DFT results

CsMgAuSeS (C2/m, monoclinic) | TASK | mean electron mass 0.48 m_e
Ba3Al2WO9 (P-3m1, trigonal) | DFT-LDA (remark: doubtful: it includes the strain energy of another functional's geometry) | energy of formation -3.2 eV/atom
Cs4HCl2Br (P2/m, monoclinic) | r2SCAN meta-GGA | lattice constant a 8.566 Å | lattice constant b 4.949 Å | lattice constant c 8.582 Å | density 3.308 g/cm³ | mean distance to the nearest neighbour 3.460 Å | β of the conventional cell 109.4 °
B2S3 (Cmc21) | GGA-PBEsol (remark: without LO-TO splitting) | top optical phonon 717 cm-1
TaNbSi3As (Cm), on the lattice of TaNbAsP3 | r2SCAN meta-GGA | lowest optical phonon at the zone centre (negative if imaginary) 94.15 cm⁻¹
ZnY2GeO6 (R-3, rhombohedral) | r²SCAN+rVV10 | mean electron mass 0.51 m_e
La5YAu4Li2 (I4mm, tetragonal) | MACE-MPA-0 (machine-learned potential) | elastic constant C44 14.06 GPa | Poisson's ratio (Hill average) 0.341 | longitudinal speed of sound in a polycrystal 2.788 km/s | transverse speed of sound in a polycrystal 1.370 km/s | elastic Debye temperature 152.5 K
Sr2RuH6 (Fm-3m, cubic) | DFT-LDA | computed band gap 2.1 eV